First-principles data

crystal, symmetry, theory, result
orthorhombic Li₃GaGeO₅, Pna2₁, DFT-r2SCAN, ⟨V_Bader⟩(Li) 3.0 Å³; ⟨V_Bader⟩(Ga) 8.7 Å³; ⟨V_Bader⟩(Ge) 7.9 Å³; ⟨V_Bader⟩(O) 16.1 Å³
monoclinic TlCr₃Se₅, C2/m, DFT-r2SCAN, ⟨V_Bader⟩(Tl) 32.3 Å³; ⟨V_Bader⟩(Cr) 10.6 Å³; ⟨V_Bader⟩(Se) 27.4 Å³
trigonal NaSrYBr₆, P3̄1c, r²SCAN+rVV10, ⟨V_Bader⟩(Na) 10.1 Å³; ⟨V_Bader⟩(Sr) 19.4 Å³; ⟨V_Bader⟩(Y) 14.7 Å³; ⟨V_Bader⟩(Br) 42.2 Å³
tetragonal HgFe(SCN)₄, I4̄, DFT-r2SCAN, ⟨V_Bader⟩(Hg) 23.9 Å³; ⟨V_Bader⟩(Fe) 11.9 Å³; ⟨V_Bader⟩(C) 11.6 Å³; ⟨V_Bader⟩(N) 20.4 Å³; ⟨V_Bader⟩(S) 29.3 Å³
rhombohedral Tl₂PbMnO₆, R3, DFT-r2SCAN, ⟨V_Bader⟩(Tl) 16.6 Å³; ⟨V_Bader⟩(Pb) 19.7 Å³; ⟨V_Bader⟩(Mn) 7.0 Å³; ⟨V_Bader⟩(O) 12.8 Å³
CsCu2F5, P21/c, r²SCAN+U, ⟨V_Bader⟩(Cs) 33.5 Å³; ⟨V_Bader⟩(Cu) 9.8 Å³; ⟨V_Bader⟩(F) 14.0 Å³
orthorhombic CrCm₂SbO₇, Imma, r²SCAN+U, ⟨V_Bader⟩(Cr) 8.2 Å³; ⟨V_Bader⟩(Cm) 16.6 Å³; ⟨V_Bader⟩(Sb) 9.1 Å³; ⟨V_Bader⟩(O) 12.8 Å³
monoclinic Mg₂Ni₂Ga, C2/c, DFT-r2SCAN, ⟨V_Bader⟩(Mg) 6.2 Å³; ⟨V_Bader⟩(Ni) 21.4 Å³; ⟨V_Bader⟩(Ga) 20.1 Å³
Sc4AsPTe2, P2/m, DFT-r2SCAN, ⟨V_Bader⟩(Sc) 11.6 Å³; ⟨V_Bader⟩(As) 30.8 Å³; ⟨V_Bader⟩(P) 29.3 Å³; ⟨V_Bader⟩(Te) 36.5 Å³
orthorhombic Sc₇Ir₂Se₂, Imm2, DFT-r2SCAN, ⟨V_Bader⟩(Sc) 12.9 Å³; ⟨V_Bader⟩(Ir) 37.1 Å³; ⟨V_Bader⟩(Se) 29.5 Å³
RbCl4F, C2/c, r²SCAN+rVV10, ⟨V_Bader⟩(Rb) 26.1 Å³; ⟨V_Bader⟩(Cl) 27.8 Å³; ⟨V_Bader⟩(F) 16.2 Å³
triclinic Fe₁₁Ga₁₃O₃₂, P1̄, r²SCAN+U, ⟨V_Bader⟩(Fe) 8.4 Å³; ⟨V_Bader⟩(Ga) 8.2 Å³; ⟨V_Bader⟩(O) 12.2 Å³
cubic ZrNiPdZn, F4̄3m, DFT-r2SCAN, ⟨V_Bader⟩(Zr) 12.9 Å³; ⟨V_Bader⟩(Ni) 15.3 Å³; ⟨V_Bader⟩(Pd) 19.1 Å³; ⟨V_Bader⟩(Zn) 13.3 Å³
Sc2(SeO3)3·3H2O, R3c, DFT-r2SCAN, ⟨V_Bader⟩(Sc) 8.5 Å³; ⟨V_Bader⟩(H) 2.0 Å³; ⟨V_Bader⟩(Se) 16.6 Å³; ⟨V_Bader⟩(O) 16.6 Å³
tetragonal MnPt₂Au, I4/mmm, DFT-r2SCAN, ⟨V_Bader⟩(Mn) 10.1 Å³; ⟨V_Bader⟩(Pt) 17.7 Å³; ⟨V_Bader⟩(Au) 17.0 Å³
cubic MgPtTe, F4̄3m, DFT-r2SCAN, ⟨V_Bader⟩(Mg) 6.2 Å³; ⟨V_Bader⟩(Pt) 28.5 Å³; ⟨V_Bader⟩(Te) 29.5 Å³